Simulation summary

compound	system	method	remark	result
bridged organosilica glass (SiCOH) with 25% CH2 and 75% O bridges (simulated as Si32C16O48H32)	reaction Si-C + HCl → Si-Cl + H-C of one molecule with one Si-C bond, single typical site: bond length 1.85 Å, Si under attack with 2 O and 2 C neighbors, departing C with 2 H and 2 Si neighbors and angles to the bond of 110°, 110° and 111°	PBE0-D3(BJ) on r2SCAN+rVV10 geometries	barely checked against measurements; the glass is a bond-switching model; probably about 0.2 eV too low, to judge by coupled cluster on molecules	ΔE‡ (relative to the separated gas molecule and glass) 1.57 eV; E_a (from the molecule's lowest state next to the bond) 2.08 eV
amorphous SiO2 film surface with an areal OH density of 4.1/nm²	reaction [C2H3O2]* + Hf(MeCp)2Me(OMe) → Me* + [C2H3O2]Hf(MeCp)2(OMe) (Hf(MeCp)2Me(OMe) = methoxo(methyl)bis(methylcyclopentadienyl)hafnium) at a full inhibitor layer of acetic acid (bound by AcOH + OH* → C2H3O2* + H2O; 3.4 per nm²), less one molecule per cell,, 1.45 nm² of surface per supercell	rev-vdW-DF2//r2SCAN+rVV10	not checked against measurements; an unconfirmed saddle; one patch of a glass that a learned potential made; the slab has a lower form	saddle-point energy relative to the isolated reactants 1.15 eV; reaction barrier from the adsorbed state 2.12 eV
hydrogenated amorphous silicon carbonitride (SiCN:H) with 39% H (modelled as Si36N22C28H54)	reaction Si-C + H2 → Si-H + H-C of one molecule with one Si-C bond, lowest found in a search over such bonds	r2SCAN+rVV10	barely checked against measurements; the glass is a bond-switching model; probably about 0.2 eV too low, to judge by coupled cluster on molecules	ΔE‡ (relative to the separated gas molecule and glass) 1.75 eV
clean Si0.75Ge0.25(001)-2×1, strained to the lattice of Si (−1.0%)	reaction AsH3(g) → AsH2* + H* (dissociative adsorption) at the two atoms of one dimer (bare Ge and bare Ge), 2.36 nm² cell	RPBE//r2SCAN+rVV10	r2SCAN+rVV10 missed its lab check on barriers; one random arrangement of the alloy	energy of the transition state above the separated reactants 0.50 eV; reverse barrier 1.55 eV
pristine Cu(111)	reaction [C5H4N]* + Hf(NMe2)4 → NMe2* + [C5H4N]Hf(NMe2)3* (Hf(NMe2)4 = tetrakis(dimethylamido)hafnium) at a full inhibitor layer of pyridine (bound by pyridine → C5H4N* + ½ H2; 4.7 per nm²), less one molecule per cell,, 1.48 nm² of surface per supercell	optB88-vdW//r2SCAN+rVV10	not checked against measurements; from a constrained structure, not a true saddle	saddle-point energy relative to the isolated reactants 0.58 eV; reaction barrier from the adsorbed state 1.75 eV
hydrogenated amorphous silicon nitride (a-SiN:H, 20 at.% H, Si44N62H26 supercell)	reaction Si-N + CH3OH → Si-OCH3 + H-N of one molecule with one Si-N bond, for one 1.76 Å Si–N linkage taken as typical, its attacked Si having 4 bonds to N and its outgoing N having 1 to H and 2 to Si, at 103° and 121° to the linkage	r2SCAN+rVV10	barely checked against measurements; the glass is a bond-switching model; probably about 0.2 eV too low, to judge by coupled cluster on molecules; the attacked bond doesn't fully break	ΔE‡ (relative to the separated gas molecule and glass) 2.54 eV
model native oxide of W: a-WO3, 4.1 OH nm⁻²	reaction O-H* + Ru(EtCp)2 → O-Ru(EtCp)* + EtCpH (Ru(EtCp)2 = bis(ethylcyclopentadienyl)ruthenium) at a full inhibitor layer of trimethoxy(propyl)silane (bound by Si(nPr)(OMe)3 + H* → SiC5H13O2* + CH4O; 2.0 per nm²), less one molecule per cell,, 1.46 nm² of surface per supercell	rev-vdW-DF2//r2SCAN+rVV10	not checked against measurements; from a constrained structure, not a true saddle; one patch of a glass that a learned potential made	saddle-point energy relative to the isolated reactants 0.15 eV; reaction barrier from the adsorbed state 1.15 eV; inhibitor-induced shift in transition-state energy (inhibited minus uninhibited surface, each at its best site) 0.15 eV
amorphous Al2O3 film surface with an areal OH density of 7.2/nm²	reaction O-[C3H9Si]* + Ru(EtCp)2 → O-Ru(EtCp)* + [C3H9Si]EtCp (Ru(EtCp)2 = bis(ethylcyclopentadienyl)ruthenium) at a full inhibitor layer of (dimethylamino)trimethylsilane (bound by SiMe3(NMe2) + H* → SiC3H9* + C2H7N; 2.7 per nm²), less one molecule per cell,, 1.11 nm² of surface per supercell	HSE06-D3(BJ)//r2SCAN+rVV10	not checked against measurements; one patch of a glass that a learned potential made; the slab has a lower form	saddle-point energy relative to the isolated reactants 2.83 eV; reaction barrier from the adsorbed state 3.88 eV; energy of the adsorbed products relative to the separated reactants 2.65 eV; net reaction energy with reactants and products at infinite separation 3.63 eV
pristine Ru(0001)	reaction Hf(NMe2)4 → Hf(NMe2)3* + NMe2* (Hf(NMe2)4 = tetrakis(dimethylamido)hafnium) at a full inhibitor layer of butanal (bound by butanal → C4H7O* + ½ H2; 3.8 per nm²), less one molecule per cell,, 1.57 nm² of surface per supercell	optB88-vdW//r2SCAN+rVV10	not checked against measurements; a higher saddle may lie on the way; the inhibitors move aside, over an unknown barrier	saddle-point energy relative to the isolated reactants -1.16 eV; reaction barrier from the adsorbed state -0.28 eV; inhibitor-induced shift in transition-state energy (inhibited minus uninhibited surface, each at its best site) 1.40 eV
pristine (100) surface of TiN	reaction RuO4 → RuO3* + O* at a full inhibitor layer of acetylacetone (enol) (bound by Hacac → C5H7O2* + ½ H2; 3.4 per nm²), 1.78 nm² of surface per supercell	rev-vdW-DF2//r2SCAN+rVV10	not checked against measurements; from a constrained structure, not a true saddle; the top may be a constrained point on the way into the layer	saddle-point energy relative to the isolated reactants -0.27 eV; inhibitor-induced shift in transition-state energy (inhibited minus uninhibited surface, each at its best site) 5.34 eV
pristine W(110)	reaction AlMe3 → AlMe2* + Me* (AlMe3 = trimethylaluminium) at a full inhibitor layer of bis(dimethylamino)dimethylsilane (bound by SiMe2(NMe2)2 → SiC4H12N* + C2H6N*; 1.3 per nm²), 1.48 nm² of surface per supercell	optB88-vdW//r2SCAN+rVV10	not checked against measurements; the top may be a constrained point on the way into the layer	saddle-point energy relative to the isolated reactants -0.10 eV
BPSG with an atomic ratio B:P:Si = 3:2:14 (modeled as Si28B6P4O75)	reaction Si-O + H2 → Si-H + H-O of one molecule with one Si-O bond, for cleavage of one 1.6 Å bond selected for a low transition-state energy, where the attacked Si has 4 O neighbors and the departing O has 2 Si neighbors, with an Si–O–Si angle of 149°	r2SCAN on r2SCAN+rVV10 geometries	barely checked against measurements; the glass is a bond-switching model; other bonds change too; probably about 0.2 eV too low, to judge by coupled cluster on molecules; a higher saddle may lie on the way	ΔE‡ (relative to the separated gas molecule and glass) 1.76 eV; E_a (from the molecule's lowest state next to the bond) 1.55 eV